Computed values

According to rev-vdW-DF2, the reaction cyclo[CH2CH2CHCHCH]* → CpH* + H* on Ni/Si-terminated NiSi(111) (remark: this method missed its lab check) has a transition-state energy relative to the adsorbed reactant of 1.30 eV.
At the rev-vdW-DF2 level, the reaction SiF2* → SiF* + F* on Si-terminated C54-TiSi2(111) (remark: this method missed its lab check; the surface itself rearranges) shows a transition-state energy relative to the adsorbed reactant of 0.88 eV and an ETS − E(gas-phase reactant) of -0.79 eV.
At the rev-vdW-DF2 level, the decomposition of *CCHCHCCHC to *CHCCHCHC and *C on I-modified Rh(111) (I adatom coverage 3.0 nm⁻²) (surface cell area 1.01 nm²) (remark: this method missed its lab check on clean surfaces' barriers) shows a transition-state energy relative to the adsorbed reactant of 1.34 eV, a reverse barrier referenced to the products adsorbed separately of 1.34 eV and an ETS(covered) − ETS(clean), both relative to the gas phase of 0.51 eV.
According to r2SCAN+rVV10//rev-vdW-DF2, the reaction MoCp(CO)2(NO)* → MoCp(CO)2* + NO* on Mo(110) precovered with 1.1 (Cp) per nm² (surface cell area 1.75 nm²) (remark: the same calculation in rev-vdW-DF2 missed its lab check on clean surfaces' barriers; it may split as it lands; only an estimate, as no saddle converged) has a transition-state energy relative to the adsorbed reactant of 0.57 eV.
At the r2SCAN+rVV10//rev-vdW-DF2 level, dissociation of adsorbed SiH3I into SiH3* and I* on Si-terminated NiSi2(111) (remark: the same calculation in rev-vdW-DF2 missed its lab check) shows a transition-state energy relative to the adsorbed reactant of 0.35 eV and an ETS − E(gas-phase reactant) of -0.04 eV.
According to optB88-vdW//rev-vdW-DF2, CH3N(CH3)CH2CHN(CH3)CH3* → CH3N(CH3)CHCHN(CH3)CH3* + H* on Co(0001) (remark: the same calculation in rev-vdW-DF2 missed its lab check) has a transition-state energy relative to the adsorbed reactant of 0.57 eV.
At the optB88-vdW//rev-vdW-DF2 level, decomposition of adsorbed Co(CH3)Cl to adsorbed CoCl and adsorbed CH3 on Al/Co-terminated CoAl(110) (remark: the same calculation in rev-vdW-DF2 missed its lab check) shows a transition-state energy relative to the adsorbed reactant of 0.09 eV.
According to optB88-vdW//rev-vdW-DF2, the reaction dmpd* → CH3C(CH)CHC(CH2)CH3* + H* on Ru(10-15) (dmpd: 2,4-dimethylpentadienyl) (remark: the same calculation in rev-vdW-DF2 missed its lab check) has a transition-state energy relative to the adsorbed reactant of 0.83 eV.
At the r2SCAN+rVV10//rev-vdW-DF2 level, the reaction HI* → H* + I* on Si-terminated TiSi(210) (axes b < c < a) (remark: the same calculation in rev-vdW-DF2 missed its lab check; the saddle is mainly another motion than the bond's breaking) shows a transition-state energy relative to the adsorbed reactant of 0.14 eV and an ETS − E(gas-phase reactant) of -0.54 eV.
According to RPBE//rev-vdW-DF2, the reaction Ta(HN(CH3)2)(N(CH3)2)2N* → Ta(N(CH3)2)2N* + HN(CH3)2* on N-terminated ε-TaN(10-11) has a transition-state energy relative to the adsorbed reactant of 0.41 eV.
At the RPBE//rev-vdW-DF2 level, CCHCHO* → CCHCO* + H* on Ir(111) shows a transition-state energy relative to the adsorbed reactant of 0.56 eV.
At the RPBE//rev-vdW-DF2 level, the reaction CH3C(O)CHCCH2* → CH3CO* + CH2CCH* on Si-terminated IrSi(011) (axes b < a < c) shows a transition-state energy relative to the adsorbed reactant of 1.06 eV and an ETS − E(gas-phase reactant) of -0.48 eV.
At the optB88-vdW//rev-vdW-DF2 level, SiHF* dissociation to SiH* and F* on Mo/Si-terminated t-MoSi2(110) (remark: the same calculation in rev-vdW-DF2 missed its lab check) shows a transition-state energy relative to the adsorbed reactant of 0.77 eV.
At the r2SCAN+rVV10//rev-vdW-DF2 level, dissociation of adsorbed SiFI2 into SiI2* and F* on Si-terminated TaSi2(10-12) (remark: the same calculation in rev-vdW-DF2 missed its lab check) shows a transition-state energy relative to the adsorbed reactant of 0.62 eV.
According to r2SCAN+rVV10//rev-vdW-DF2, C2H2* → CHC* + H* on Cu(111) (remark: the same calculation in rev-vdW-DF2 missed its lab check) has a transition-state energy relative to the adsorbed reactant of 1.70 eV and an ETS − E(gas-phase reactant) of -0.21 eV.
According to r2SCAN+rVV10//rev-vdW-DF2, the elementary step cyclo-C6* → open-chain C6* over Al-terminated Al3Ta(110) (chain-C6: a chain of bare carbon atoms, ring-C6: a ring of bare carbon atoms) (remark: the same calculation in rev-vdW-DF2 missed its lab check; the surface itself rearranges) has a transition-state energy relative to the adsorbed reactant of 0.58 eV.
At the RPBE//rev-vdW-DF2 level, scission of chemisorbed RuH2 into adsorbed RuH and adsorbed H on CsCl-type RuSi(110) with Ru/Si termination shows a transition-state energy relative to the adsorbed reactant of 0.51 eV.
At the rev-vdW-DF2 level, decomposition of adsorbed Ti(C6H6)(NH3) to adsorbed Ti(C6H6) and adsorbed NH3 on N/Ti-terminated TiN(100) (remark: this method missed its lab check; the saddle has no imaginary mode on a rigid slab) shows a transition-state energy relative to the adsorbed reactant of 0.27 eV.
At the rev-vdW-DF2 level, Al(CH3CH(CH2)CH3)3Cl → Al(CH3CH(CH2)CH3)3 + Cl (all species adsorbed, RuAl(100), Al termination) (remark: this method missed its lab check) shows a transition-state energy relative to the adsorbed reactant of 0.85 eV.
At the r2SCAN+rVV10//rev-vdW-DF2 level, the reaction ZrI2* → ZrI* + I* on Si-terminated ZrSi2(021) (axes c < a < b) (remark: the same calculation in rev-vdW-DF2 missed its lab check) shows a transition-state energy relative to the adsorbed reactant of 0.66 eV.
According to RPBE//rev-vdW-DF2, the reaction MoOCl4* → MoCl4* + O* on Si-terminated Mo5Si3(110) (remark: it probably has a faster way to split; further bonds break past the saddle) has a transition-state energy relative to the adsorbed reactant of 0.31 eV and an ETS − E(gas-phase reactant) of -1.22 eV.
According to rev-vdW-DF2, decomposition of adsorbed Al(C2H5)I2 to adsorbed AlI2 and adsorbed C2H5 on Al/Sc-terminated Al3Sc(111) (remark: this method missed its lab check) has a transition-state energy relative to the adsorbed reactant of 1.11 eV and an ETS − E(gas-phase reactant) of -1.25 eV.
According to optB88-vdW//rev-vdW-DF2, CH3CHCH2* → CH3CHCH* + H* on Al/Rh-terminated RhAl(110) (remark: the same calculation in rev-vdW-DF2 missed its lab check) has a transition-state energy relative to the adsorbed reactant of 0.73 eV and an ETS − E(gas-phase reactant) of -0.25 eV.
At the rev-vdW-DF2 level, the reaction Ir(acac)(CO)* → Ir(CO)* + acac* on Al/Ir-terminated IrAl(110) (acac: acetylacetonate) (remark: this method missed its lab check; the barrier may be far too high, as the path may not begin at the reactant's lowest pose) shows a transition-state energy relative to the adsorbed reactant of 0.86 eV.